Simulation summary

- MnO in Pbca, transition: Néel: PBE+U linear response, Monte Carlo Néel temperature by linear response 298 K [measured: MnO (Fm-3m): Néel temperature 122 K (bulk)]
- La2NiO4 in I4/mmm: r2SCAN linear response, Monte Carlo Néel temperature by linear response 257 K [measured: La2NiO4 (phase not stated): Néel temperature 325 K]
- YAcNi2O5 in P4/mmm: r2SCAN linear response, Monte Carlo Néel temperature by linear response 402 K
- CsTcO(OH)F2 in Pnma, transition: Néel: r2SCAN linear response, Monte Carlo Néel temperature by linear response 272 K
- orthoferrite SmFeO3 in Pnma: r2SCAN linear response, Monte Carlo Néel temperature by linear response 626 K [measured: Néel temperature 673 K (perovskite, Fe sublattice ordering, slightly canted)]
- BaFe2OSe2 in Pmmn, transition: Néel: r2SCAN linear response, Monte Carlo Néel temperature by linear response 300 K
- NaNiF3 in Pm-3m: r2SCAN linear response, Monte Carlo Néel temperature by linear response 334 K [measured: NaNiF3 (cubic perovskite-related): Néel temperature 149 K (neutron diffraction)]
- CsYMnSe3 in Cmcm: r2SCAN linear response, Monte Carlo Néel temperature by linear response 97 K